Calculated properties

Crystal & Space group & Case & Functional & ΔE vs. the undeformed cell [meV per atom] & Average of the two in-plane principal stresses (tension taken as positive) [GPa] \\
\hline
Hf2Au & I4/mmm & +1.6% biaxial strain in the (001) plane & PET-OMAD-S (machine-learned potential) & 1.798 & 0.924 \\
carbon (C) & #166 & +1.2% biaxial strain in the (0001) plane & DFT-LDA & 9.147 & 14.40 \\